{"formula": "wurtzite GaN", "case": "scandium-manganese pair (ScGa–MnGa), charge +2, spin 1, about Cs symmetry, nucleus: Ga with 4 N at 1.92 to 2.08 Å, 3.19 Å from the atom with the most spin", "xc": "PBEsol on HSE06 geometries", "remark": "the isotropic part lacks core polarization", "A_iso(⁶⁹Ga) [MHz]": 25.1, "⁶⁹Ga anisotropic hyperfine parameter b (A∥ = a + 2b) [MHz]": 2.32}
{"formula": "beta-Ga2O3", "sg": "C2/m", "case": "Al on Ga's site next to Zn on Ga's site, charge 0, spin 1/2, on the Ga site with 4 O at a mean 1.84 Å and the Ga site with 6 O at a mean 2.00 Å, about C1 symmetry, nucleus: Ga with 6 O at 1.93 to 2.09 Å, 3.43 Å from the atom with the most spin", "xc": "DD-PBE0 on HSE06 geometries", "remark": "the isotropic part lacks core polarization", "A_iso(⁶⁹Ga) [MHz]": -15.2, "⁶⁹Ga anisotropic hyperfine parameter b (A∥ = a + 2b) [MHz]": 0.38}